{"compound": "α-cristobalite SiO2 (101) with silanol number αOH = 4.9 nm⁻² (single silanols)", "system": "C atom (in a molecule with no bond to the surface; bonded to 2 H, N and C; one of 4 alike) of intact adsorbed SiH2(NEt2)2, coverage 0.61 per nm²", "method": "r²SCAN on r²SCAN+rVV10 geometries", "ground-state Bader charge of C [e]": 0.37, "Bader charge of C with the core hole (hole charge included) [e]": -0.75, "Bader electrons gained by the adsorbate upon core-hole creation (overestimates the charge transfer)": 0.06, "range (max − min) of C 1s shifts over like atoms in the initial-state approximation [eV]": 0.25}
{"compound": "hydroxylated monoclinic HfO2(-111), with 2.3 terminal OH and 2.3 bridging OH per nm²", "system": "C atom (bonded to 2 H and 2 C) of intact adsorbed EtCOOH, coverage 0.76 per nm²", "method": "r²SCAN on r²SCAN+rVV10 geometries", "remark": "at best metastable, as a reacted form is lower", "ground-state Bader charge of C [e]": 0.04, "Bader charge of C with the core hole (hole charge included) [e]": -1.08, "Bader electrons gained by the adsorbate upon core-hole creation (overestimates the charge transfer)": 0.11}
{"compound": "bare Ru(0001)", "system": "C atom (in C10H9Ru; bonded to H, 2 C and Ru; one of 7 alike) of the adsorbed product of the step RuCp2 → C10H9Ru* + H* (RuCp2 dissociates at a C-H bond of a ring), coverage 0.99 per nm²", "method": "r²SCAN on r²SCAN+rVV10 geometries", "remark": "the product may have lower forms; the hole is probably overscreened in this small cell; a charge-transfer final state, so the main line may lie higher", "Bader charge of C with the core hole (hole charge included) [e]": -1.23, "Bader electrons gained by the adsorbate upon core-hole creation (overestimates the charge transfer)": 0.60}